| crystal | case | functional | remark | force pulling the departing fragment back (at 15.67 fs) [eV/Å] | force pulling the departing fragment back (at 31.3 fs) [eV/Å] | force pulling the departing fragment back (at 60.36 fs) [eV/Å] | force pulling the departing fragment back (at 96.18 fs) [eV/Å] | force pulling the departing fragment back (at 148.48 fs) [eV/Å] | force pulling the departing fragment back (at 194.25 fs) [eV/Å] |
|---|---|---|---|---|---|---|---|---|---|
| fluorine-terminated silicon (100) in the 2×1 reconstruction (one F at each end of every dimer) | recoil ejection of SiF from the surface, kick 50° from the outward normal at a random open azimuth to the group SiF as a whole, which has 3 Si-Si bonds to the surface and whose Si lies 1.51 Å below the highest atom, 1.18 nm² cell at 0 K, one trajectory after a recoil of 7.925 eV, the departing fragment being the kicked atoms with any ligands that hung on them, less any that have broken away | r2SCAN molecular dynamics | may be off, as the trajectory didn't conserve energy well | 2.06 | 2.63 | 0.57 | 0.53 | -0.74 | -1.91 |